Relaxed structures from a DFT study of Bi on Ge's site at the 90° Shockley partial in Ge (Fd-3m)

They can include metastable forms and reference structures, such as a clean host or a free molecule. Learned potentials proposed many of the starting structures, and made any amorphous part.

The defect in the dipole's cell (BiGe575, net moment 1 μB), relaxed in r2SCAN:
576
Lattice="19.6782 -19.7375 0.0104 21.9969 19.7375 -0.0297 0 0 16.0607" pbc="T T T"
Ge 20.507 -16.856 0.025
Ge 22.787 -16.021 0.02
Ge 15.742 -13.552 0.02
Ge 22.693 -13.565 0.013
Ge 18.06 -12.73 0.02
Ge 24.97 -12.704 0.007
Ge 11.01 -10.302 0.024
Ge 18.024 -10.265 0.013
Ge 24.936 -10.265 0.002
Ge 20.345 -9.448 0.009
Ge 20.372 -6.986 0.007
Ge 15.73 -6.159 0.004
Ge 22.696 -6.164 0
Ge 29.539 -6.244 0.006
Ge 8.612 -6.146 0.013
Ge 29.545 -3.815 0.001
Ge 8.528 -3.669 0.003
Ge 15.832 -3.69 0.003
Ge 22.799 -3.703 -0.001
Ge 3.83 -2.879 0.026
Ge 18.204 -2.879 0
Ge 18.519 -0.426 0.007
Ge 38.326 -0.435 -0.011
Ge 1.139 0.415 0.043
Ge 7.675 2.915 -0.002
Ge 21.151 2.869 -0.002
Ge 35.535 2.854 -0.004
Ge 14.359 3.019 0.016
Ge 30.619 3.582 0.024
Ge 23.499 3.7 -0.005
Ge 37.84 3.723 0.004
Ge 16.661 3.765 0.001
Ge 30.651 6.085 0.009
Ge 16.721 6.202 0.003
Ge 23.61 6.162 -0.004
Ge 33.003 6.926 0.001
Ge 19.026 7.007 -0.004
Ge 25.952 6.971 -0.002
Ge 25.982 9.441 -0.002
Ge 19.046 9.455 0
Ge 14.455 10.253 0.015
Ge 21.35 10.282 -0.007
Ge 28.316 10.258 0.01
Ge 14.424 12.686 0.043
Ge 21.314 12.739 -0.006
Ge 28.289 12.736 -0.001
Ge 16.713 13.508 -0.015
Ge 23.619 13.563 -0.008
Ge 23.523 16.024 -0.006
Ge 18.891 16.836 -0.004
Ge 31.84 -3.067 0.094
Ge 3.503 -0.414 0.09
Ge 7.954 0.447 0.077
Ge 13.924 0.642 0.275
Ge 32.135 -0.692 0.419
Ge 11.606 0.649 1.308
Ge 11.044 3.001 1.843
Ge 12.197 -6.083 1.946
Ge 12.232 -3.578 1.877
Ge 28.745 -0.455 1.948
Bi 34.542 -0.462 1.921
Ge 24.336 0.403 1.932
Ge 8.714 7.06 1.937
Ge 17.051 -16.843 2.036
Ge 19.347 -16.011 2.034
Ge 19.24 -13.553 2.025
Ge 26.123 -13.532 2
Ge 14.511 -12.793 2.029
Ge 21.541 -12.731 2.019
Ge 14.503 -10.296 2.016
Ge 21.502 -10.274 2.014
Ge 28.37 -10.258 1.978
Ge 16.842 -9.462 2.024
Ge 30.684 -9.509 1.997
Ge 9.839 -9.439 2.03
Ge 23.804 -9.442 2.012
Ge 30.666 -7.095 1.999
Ge 16.874 -6.982 2.024
Ge 23.827 -6.991 2.009
Ge 9.843 -6.929 2.016
Ge 19.219 -6.169 2.017
Ge 26.135 -6.177 1.998
Ge 5.034 -3.69 2.04
Ge 19.324 -3.702 2.019
Ge 26.222 -3.723 1.998
Ge 35.202 -3.083 2.014
Ge 21.672 -2.876 2.005
Ge 28.533 -2.924 2.023
Ge 7.356 -2.828 2.047
Ge 14.676 -2.817 1.988
Ge 21.963 -0.421 1.987
Ge 17.489 0.423 2.036
Ge 39.384 0.43 2.007
Ge 4.266 2.884 2.021
Ge 17.719 2.881 2.013
Ge 24.657 2.857 1.989
Ge 34.198 3.503 2.027
Ge 27.052 3.64 1.982
Ge 20.04 3.706 2.007
Ge 6.511 3.764 1.984
Ge 13.273 3.898 1.997
Ge 34.17 6.036 2.007
Ge 27.13 6.123 1.993
Ge 20.146 6.163 2.004
Ge 13.299 6.303 2.008
Ge 29.492 6.917 2.033
Ge 15.608 7.036 2.01
Ge 22.466 6.994 2.002
Ge 29.508 9.423 2.014
Ge 15.609 9.464 2.019
Ge 22.499 9.456 2.004
Ge 17.902 10.282 2.006
Ge 24.821 10.279 2.002
Ge 17.863 12.727 2.007
Ge 24.794 12.746 2.003
Ge 20.152 13.555 2.003
Ge 27.115 13.579 2.006
Ge 20.055 16.006 2.001
Ge 22.333 16.848 2
Ge 22.028 19.312 2.011
Ge 32.948 -6.29 2.081
Ge 32.919 -3.866 2.123
Ge 15.176 -0.386 2.084
Ge 4.676 0.433 2.097
Ge 31.717 2.75 2.093
Ge 7.089 -0.356 2.202
Ge 31.04 0.349 2.347
Ge 11.741 -0.357 3.61
Ge 11.129 -2.765 3.912
Ge 27.639 0.377 3.94
Ge 9.889 3.852 3.864
Ge 9.874 6.275 3.921
Ge 20.518 -16.85 4.043
Ge 22.796 -16.01 4.039
Ge 15.75 -13.556 4.032
Ge 22.694 -13.56 4.028
Ge 18.066 -12.733 4.033
Ge 24.98 -12.73 4.018
Ge 11.008 -10.306 4.031
Ge 18.029 -10.271 4.026
Ge 24.938 -10.286 4.014
Ge 20.348 -9.453 4.022
Ge 27.23 -9.469 3.995
Ge 13.335 -9.428 4.014
Ge 20.376 -6.994 4.019
Ge 27.229 -7.043 4.004
Ge 13.35 -6.924 3.989
Ge 29.538 -6.312 4.003
Ge 22.693 -6.166 4.015
Ge 8.681 -6.057 4.034
Ge 15.712 -6.13 4.029
Ge 29.562 -3.907 4.009
Ge 22.794 -3.71 4.01
Ge 15.786 -3.648 4.035
Ge 8.669 -3.535 4.027
Ge 3.801 -2.888 4.038
Ge 18.18 -2.864 4.028
Ge 25.114 -2.888 4.002
Ge 3.482 -0.423 4.046
Ge 25.33 -0.432 3.986
Ge 38.339 -0.433 4.032
Ge 1.157 0.424 4.028
Ge 20.866 0.416 4.028
Ge 28.161 2.805 4.028
Ge 14.294 2.907 3.98
Ge 21.163 2.871 4.011
Ge 35.539 2.874 4.046
Ge 7.624 3.014 4.018
Ge 16.606 3.712 4.015
Ge 23.513 3.698 3.997
Ge 37.849 3.722 4.013
Ge 16.698 6.165 4.016
Ge 23.621 6.166 4.003
Ge 33.002 6.92 4.017
Ge 19.008 6.984 4.01
Ge 25.967 6.978 3.997
Ge 12.162 7.07 4.013
Ge 19.035 9.437 4.009
Ge 12.153 9.488 4.017
Ge 26.001 9.458 4.003
Ge 14.465 10.251 4.032
Ge 21.339 10.27 4.012
Ge 28.34 10.293 4.012
Ge 21.306 12.727 4.012
Ge 28.337 12.79 4.007
Ge 16.722 13.524 4.028
Ge 23.608 13.553 4.009
Ge 23.505 16.011 4.008
Ge 18.915 16.841 4.016
Ge 36.337 -3.77 4.054
Ge 18.496 -0.41 4.083
Ge 14.035 0.445 4.063
Ge 36.037 0.454 4.082
Ge 30.613 3.562 4.132
Ge 30.648 6.071 4.072
Ge 14.445 12.675 4.059
Ge 31.794 -3.013 4.157
Ge 8.054 0.626 4.306
Ge 31.252 -0.653 4.66
Ge 10.363 0.639 5.346
Ge 28.93 -0.646 5.728
Ge 10.924 2.981 5.872
Ge 19.235 -13.56 6.044
Ge 26.126 -13.512 6.041
Ge 14.559 -12.734 6.037
Ge 21.537 -12.738 6.039
Ge 14.528 -10.258 6.021
Ge 21.495 -10.281 6.033
Ge 28.386 -10.259 5.997
Ge 23.798 -9.457 6.022
Ge 30.685 -9.461 6.031
Ge 9.837 -9.445 6.04
Ge 16.861 -9.443 6.031
Ge 16.889 -6.975 6.025
Ge 23.815 -7.009 6.022
Ge 30.679 -7.039 6.035
Ge 9.842 -6.939 6.037
Ge 19.23 -6.166 6.025
Ge 26.12 -6.205 6.012
Ge 12.19 -6.091 6.013
Ge 26.18 -3.768 6.011
Ge 5.016 -3.712 6.035
Ge 19.336 -3.705 6.023
Ge 12.219 -3.588 5.987
Ge 28.484 -3.021 5.991
Ge 21.682 -2.875 6.018
Ge 35.178 -2.912 6.036
Ge 7.318 -2.824 6.024
Ge 21.97 -0.422 6.031
Ge 34.944 -0.44 6.021
Ge 24.299 0.424 6.009
Ge 39.451 0.431 6.024
Ge 4.274 2.898 6.036
Ge 17.704 2.873 6.025
Ge 24.631 2.875 6.016
Ge 13.234 3.741 5.997
Ge 20.036 3.698 6.016
Ge 27.006 3.685 6.012
Ge 6.523 3.791 6.047
Ge 13.269 6.186 6.004
Ge 20.143 6.16 6.017
Ge 27.11 6.154 6.016
Ge 34.232 6.158 6.031
Ge 8.734 7.046 5.955
Ge 15.574 6.991 6.023
Ge 22.467 6.983 6.013
Ge 29.466 6.959 6.044
Ge 15.593 9.431 6.036
Ge 22.498 9.446 6.016
Ge 29.498 9.448 6.027
Ge 17.896 10.247 6.02
Ge 24.821 10.264 6.014
Ge 17.871 12.689 6.021
Ge 24.789 12.731 6.013
Ge 20.152 13.552 6.022
Ge 27.107 13.56 6.014
Ge 20.066 16.008 6.026
Ge 22.349 16.85 6.023
Ge 22.107 19.322 6.036
Ge 17.042 -16.852 6.058
Ge 19.341 -16.02 6.055
Ge 32.979 -6.262 6.075
Ge 32.958 -3.839 6.12
Ge 14.63 -2.815 6.068
Ge 6.807 -0.385 6.134
Ge 4.505 0.43 6.08
Ge 17.317 0.429 6.094
Ge 32 2.801 6.122
Ge 34.319 3.689 6.056
Ge 14.892 -0.347 6.203
Ge 32.641 0.389 6.376
Ge 10.23 -0.391 7.623
Ge 27.929 0.342 7.821
Ge 10.851 -2.803 7.919
Ge 25.506 -0.433 7.943
Ge 9.891 3.84 7.913
Ge 22.702 -13.557 8.046
Ge 24.979 -12.692 8.04
Ge 18.022 -10.267 8.044
Ge 24.949 -10.25 8.033
Ge 13.344 -9.451 8.03
Ge 20.344 -9.449 8.04
Ge 27.25 -9.434 8.005
Ge 13.375 -6.963 8.005
Ge 20.372 -6.986 8.038
Ge 27.267 -6.994 8.018
Ge 15.729 -6.157 8.035
Ge 22.696 -6.164 8.031
Ge 29.575 -6.193 8.037
Ge 8.611 -6.144 8.043
Ge 36.326 -3.794 8.017
Ge 8.528 -3.668 8.033
Ge 15.83 -3.688 8.034
Ge 22.799 -3.702 8.029
Ge 29.608 -3.748 8.039
Ge 18.201 -2.878 8.031
Ge 25.131 -2.878 8.015
Ge 18.516 -0.426 8.039
Ge 38.357 -0.431 8.017
Ge 20.848 0.419 8.018
Ge 36.048 0.382 8.001
Ge 28.208 2.809 7.974
Ge 7.676 2.916 8.029
Ge 21.15 2.871 8.028
Ge 14.359 3.018 8.046
Ge 23.497 3.702 8.025
Ge 37.835 3.712 8.042
Ge 16.661 3.765 8.03
Ge 30.65 6.09 8.036
Ge 16.721 6.201 8.031
Ge 23.609 6.163 8.026
Ge 9.867 6.262 7.964
Ge 32.996 6.947 8.029
Ge 12.165 7.035 8.005
Ge 19.027 7.006 8.027
Ge 25.951 6.972 8.027
Ge 25.982 9.442 8.027
Ge 12.159 9.456 8.01
Ge 19.047 9.454 8.031
Ge 14.459 10.253 8.044
Ge 21.351 10.28 8.025
Ge 28.315 10.259 8.037
Ge 21.317 12.736 8.029
Ge 28.289 12.737 8.028
Ge 16.72 13.508 8.017
Ge 23.622 13.561 8.026
Ge 23.527 16.02 8.03
Ge 18.899 16.837 8.026
Ge 20.521 -16.852 8.064
Ge 22.798 -16.014 8.055
Ge 15.74 -13.56 8.052
Ge 18.058 -12.733 8.051
Ge 11.006 -10.288 8.054
Ge 3.834 -2.879 8.062
Ge 3.526 -0.414 8.14
Ge 1.176 0.422 8.105
Ge 7.953 0.447 8.108
Ge 35.533 2.823 8.055
Ge 30.623 3.586 8.051
Ge 14.433 12.685 8.073
Ge 31.919 -2.985 8.157
Ge 13.924 0.641 8.305
Ge 32.483 -0.639 8.66
Ge 11.605 0.648 9.337
Ge 34.77 -0.63 9.79
Ge 12.232 -3.576 9.908
Ge 11.045 3 9.872
Ge 26.128 -13.528 10.031
Ge 21.54 -12.731 10.05
Ge 14.501 -10.296 10.046
Ge 21.503 -10.274 10.043
Ge 28.377 -10.251 10.009
Ge 30.69 -9.499 10.025
Ge 23.806 -9.44 10.041
Ge 30.68 -7.082 10.028
Ge 23.831 -6.988 10.037
Ge 9.842 -6.923 10.047
Ge 19.217 -6.17 10.047
Ge 26.14 -6.17 10.026
Ge 12.196 -6.081 9.977
Ge 19.322 -3.702 10.048
Ge 26.229 -3.717 10.024
Ge 35.215 -3.019 10.042
Ge 21.67 -2.875 10.033
Ge 14.676 -2.816 10.019
Ge 21.962 -0.42 10.016
Ge 28.781 -0.447 9.957
Ge 24.335 0.405 9.959
Ge 39.375 0.418 10.05
Ge 17.718 2.881 10.043
Ge 24.656 2.858 10.018
Ge 34.171 3.535 10.039
Ge 27.051 3.642 10.01
Ge 20.04 3.706 10.038
Ge 6.516 3.768 10.016
Ge 13.274 3.896 10.027
Ge 27.128 6.125 10.022
Ge 34.159 6.057 10.029
Ge 20.146 6.163 10.035
Ge 13.3 6.301 10.037
Ge 15.61 7.033 10.039
Ge 22.466 6.994 10.034
Ge 8.719 7.065 9.967
Ge 29.506 9.428 10.042
Ge 15.612 9.459 10.048
Ge 22.499 9.455 10.036
Ge 17.903 10.281 10.038
Ge 24.822 10.277 10.034
Ge 17.863 12.725 10.04
Ge 24.796 12.744 10.036
Ge 20.151 13.556 10.036
Ge 27.117 13.577 10.038
Ge 20.05 16.007 10.034
Ge 22.331 16.846 10.033
Ge 17.053 -16.855 10.068
Ge 19.346 -16.013 10.067
Ge 19.238 -13.556 10.056
Ge 14.505 -12.792 10.056
Ge 16.84 -9.462 10.053
Ge 9.835 -9.431 10.06
Ge 16.872 -6.982 10.054
Ge 32.968 -6.289 10.116
Ge 5.037 -3.692 10.073
Ge 28.541 -2.912 10.052
Ge 7.358 -2.829 10.08
Ge 15.176 -0.385 10.115
Ge 4.693 0.436 10.14
Ge 17.488 0.425 10.067
Ge 31.706 2.764 10.125
Ge 4.274 2.885 10.056
Ge 29.489 6.924 10.059
Ge 22.026 19.31 10.053
Ge 32.953 -3.869 10.162
Ge 7.099 -0.357 10.24
Ge 31.077 0.357 10.362
Ge 11.741 -0.357 11.641
Ge 11.13 -2.765 11.944
Ge 35.744 0.35 11.884
Ge 9.891 3.851 11.895
Ge 24.979 -12.731 12.048
Ge 24.937 -10.287 12.044
Ge 27.229 -9.47 12.024
Ge 13.334 -9.426 12.043
Ge 20.372 -6.999 12.047
Ge 27.227 -7.044 12.032
Ge 13.35 -6.922 12.019
Ge 29.537 -6.315 12.03
Ge 22.691 -6.168 12.042
Ge 29.56 -3.91 12.034
Ge 22.793 -3.711 12.036
Ge 25.113 -2.887 12.026
Ge 25.345 -0.429 12.006
Ge 38.168 -0.437 11.994
Ge 27.662 0.373 11.957
Ge 35.486 2.825 12.019
Ge 14.295 2.908 12.011
Ge 21.164 2.871 12.041
Ge 7.627 3.013 12.05
Ge 16.607 3.712 12.046
Ge 23.514 3.697 12.028
Ge 37.81 3.684 12.031
Ge 16.699 6.165 12.047
Ge 23.622 6.165 12.034
Ge 9.875 6.273 11.95
Ge 32.995 6.931 12.043
Ge 19.008 6.984 12.041
Ge 25.967 6.977 12.029
Ge 12.161 7.067 12.041
Ge 19.036 9.435 12.041
Ge 12.152 9.484 12.045
Ge 26.002 9.457 12.035
Ge 21.339 10.27 12.043
Ge 28.34 10.292 12.044
Ge 21.304 12.728 12.044
Ge 28.338 12.789 12.04
Ge 23.608 13.552 12.041
Ge 23.503 16.009 12.039
Ge 18.893 16.849 12.04
Ge 20.518 -16.852 12.072
Ge 22.796 -16.011 12.069
Ge 15.727 -13.583 12.058
Ge 22.692 -13.561 12.058
Ge 18.048 -12.75 12.06
Ge 11.005 -10.298 12.06
Ge 18.02 -10.283 12.055
Ge 20.341 -9.461 12.05
Ge 8.682 -6.057 12.067
Ge 15.712 -6.129 12.059
Ge 36.323 -3.769 12.081
Ge 15.786 -3.648 12.065
Ge 8.671 -3.536 12.06
Ge 3.801 -2.889 12.069
Ge 18.18 -2.863 12.058
Ge 3.481 -0.424 12.078
Ge 18.497 -0.41 12.114
Ge 1.153 0.422 12.062
Ge 14.035 0.446 12.094
Ge 20.869 0.416 12.059
Ge 28.158 2.808 12.057
Ge 30.641 6.086 12.099
Ge 14.465 10.238 12.062
Ge 14.445 12.658 12.091
Ge 16.712 13.524 12.057
Ge 31.791 -3.015 12.169
Ge 30.597 3.584 12.154
Ge 8.062 0.626 12.34
Ge 31.218 -0.656 12.635
Ge 10.367 0.641 13.38
Ge 28.927 -0.659 13.76
Ge 10.927 2.982 13.904
Ge 14.526 -10.261 14.048
Ge 28.38 -10.267 14.026
Ge 23.808 -7.014 14.05
Ge 26.112 -6.211 14.039
Ge 12.191 -6.091 14.044
Ge 26.167 -3.773 14.036
Ge 12.22 -3.588 14.018
Ge 28.469 -3.036 14.013
Ge 21.685 -2.875 14.047
Ge 34.855 -0.454 13.998
Ge 24.311 0.421 14.034
Ge 39.344 0.409 14.004
Ge 24.633 2.873 14.047
Ge 13.236 3.743 14.028
Ge 20.037 3.698 14.047
Ge 27.006 3.683 14.043
Ge 13.269 6.187 14.034
Ge 20.143 6.159 14.048
Ge 27.11 6.153 14.048
Ge 34.228 6.152 14.046
Ge 8.732 7.04 13.984
Ge 22.468 6.982 14.044
Ge 22.498 9.445 14.047
Ge 17.894 10.248 14.049
Ge 24.821 10.263 14.045
Ge 17.865 12.691 14.048
Ge 24.789 12.731 14.044
Ge 20.144 13.557 14.049
Ge 27.107 13.559 14.045
Ge 20.054 16.016 14.049
Ge 22.337 16.85 14.047
Ge 22.037 19.317 14.032
Ge 17.021 -16.863 14.074
Ge 19.324 -16.029 14.076
Ge 19.224 -13.568 14.071
Ge 26.123 -13.515 14.07
Ge 14.554 -12.739 14.064
Ge 21.529 -12.745 14.066
Ge 21.489 -10.287 14.061
Ge 23.792 -9.462 14.05
Ge 30.68 -9.472 14.059
Ge 9.838 -9.448 14.074
Ge 16.86 -9.446 14.059
Ge 30.668 -7.053 14.063
Ge 16.889 -6.977 14.054
Ge 9.844 -6.941 14.07
Ge 32.968 -6.281 14.098
Ge 19.23 -6.167 14.054
Ge 32.934 -3.863 14.132
Ge 5.017 -3.713 14.065
Ge 19.338 -3.706 14.052
Ge 35.147 -2.92 14.066
Ge 7.318 -2.824 14.055
Ge 14.631 -2.815 14.099
Ge 21.978 -0.423 14.058
Ge 4.507 0.43 14.107
Ge 17.319 0.429 14.124
Ge 31.977 2.824 14.136
Ge 4.273 2.897 14.065
Ge 17.705 2.873 14.057
Ge 34.308 3.681 14.052
Ge 6.523 3.789 14.076
Ge 15.575 6.989 14.055
Ge 29.465 6.961 14.079
Ge 15.593 9.428 14.069
Ge 29.498 9.449 14.06
Ge 6.809 -0.386 14.164
Ge 14.893 -0.346 14.234
Ge 32.555 0.404 14.334
Ge 10.232 -0.391 15.656
Ge 10.851 -2.804 15.95
Ge 27.931 0.337 15.855
Ge 36.036 0.427 15.917
Ge 9.891 3.84 15.943
Ge 27.234 -9.457 16.034
Ge 13.376 -6.966 16.035
Ge 27.238 -7.025 16.048
Ge 36.318 -3.792 16.037
Ge 25.13 -2.881 16.046
Ge 25.508 -0.435 15.977
Ge 20.853 0.417 16.046
Ge 28.205 2.805 16.007
Ge 9.865 6.261 15.995
Ge 12.164 7.034 16.036
Ge 12.156 9.454 16.04
Ge 13.345 -9.455 16.06
